Task: estimate the BLYP result for Hf<sub>3</sub>N<sub>8</sub>Sc<sub>3</sub>Ti<sub>2</sub> (R-3m) (remark: doubtful: it includes the strain energy of another functional's geometry).
Answer: excess enthalpy over a mechanical mixture of R-3m Sc<sub>3</sub>Hf<sub>5</sub>N<sub>8</sub> and R-3m Sc<sub>3</sub>Ti<sub>5</sub>N<sub>8</sub> 13.02 meV/atom